Computed values

monoclinic PtPdIn in C2/m; PET-OMAD-S (machine-learned potential); volume: 16.3 Å³/atom
tetragonal Co5Ni in P4/mmm; HSE06 (remark: doubtful: the run may have ended in a false, metastable or unconverged electronic or spin state); lowest optical phonon at the zone centre (negative if imaginary): 98.16 cm⁻¹
monoclinic InGaSTe in Pm, (001) in-plane biaxial strain of -2%; PBEsol; energy relative to the unstrained cell: 3.096 meV/atom; mean in-plane stress, positive in tension: -0.995 GPa
orthorhombic MgZnGeO4 in Imma; SevenNet-l3i5 (machine-learned potential); volume: 10.6 Å³/atom
LiZn2GaCd in I-4m2; r²SCAN; density of states within about 0.2 eV of the Fermi level: 0.401 states/eV per atom
tetragonal InGa2AsBi2 in I-4m2; PBEsol; formation energy: 0.01 eV/atom
VW2CN2 in C2, at 15 GPa; PET-OMAD-S (machine-learned potential) (remark: without LO-TO splitting); highest zone-center phonon frequency: 775 cm-1
A15 V3Ir, (111) in-plane biaxial strain of +2.4%; LDA; calculated band gap: 0.00 eV; vs experimental value: unstrained V3Ir (A15, Pm-3n): band gap = 0 eV (a metal, no gap)